crystal & case & theory & remark & anharmonic wavenumber (Morse estimate) [cm-1] \\
\hline
amorphous SiO₂ with 4.1 OH/nm² & band of the O-H stretch of hydrogen-bonded OH bonded to Si (the lower in wavenumber of 2 such; one mode per cell) at the reacting site before the step O-H* + Si(nPr)(OMe)3 → O-Si(OMe)3* + C3H8, 1.5 nm² cell & r²SCAN+rVV10 & such values missed their lab check in r2SCAN+rVV10; one small patch, and a learned potential made the glass; rough for a hydrogen-bonded group & 3197 \\